Simulation summary

| formula | symmetry | method | remark | log moment slope with log volume | hydrostatic bulk modulus [GPa] |
|---|---|---|---|---|---|
| SnIn3Ba4 | No. 25 | r2SCAN | - | 0.06 | 24.9 |
| AgLa3 | No. 123 | r2SCAN | - | 6.79 | 28.1 |
| In4Sc5Y | No. 123 | r2SCAN | - | 0.25 | 64.6 |
| Ga5Ir6Fe | No. 71 | r2SCAN | - | 0.43 | 248 |
| Al5Fe5Y2 | No. 47 | r2SCAN | - | 0.85 | 101 |
| Sc9Te2 | No. 36 | r2SCAN | - | 1.43 | 64.4 |
| Fe2YLaSi4 | No. 6 | r2SCAN | - | 4.07 | 96.2 |
| CoFe7 | No. 12 | r2SCAN | - | 0.54 | 181 |
| TiTe | No. 194 | r2SCAN | - | 1.58 | 52.6 |
| Ni12Al3Sb | P4/mmm | r2SCAN | - | 1.63 | 198 |
| CrAs2 | No. 58 | r2SCAN | - | 0.90 | 93.3 |
| Cr2SmB6 | No. 71 | r2SCAN | 4f moments left out | 5.75 | 202 |